{"compound": "V₄CrFe₃", "space_group": "#5", "method": "PBEsol", "remark": "doubtful: the cell and its end members may not have kept one structure", "energy of mixing from VCr and VFe in the Imma structure [meV/atom]": -9.089}
{"compound": "V₂CrFe", "space_group": "#5", "method": "r²SCAN", "remark": "doubtful: the cell and its end members may not have kept one structure", "energy of mixing from VCr and VFe in the Imma structure [meV/atom]": 64.58}